First-principles data

When CsLi2Cl3 (Pbcn) is calculated with HSE06, on the structure from r²SCAN+rVV10, of the electrons alone, at long wavelengths, the HSE06-calculated refractive-index anisotropy Δn is 0.006 and the HSE06 refractive index is 1.579.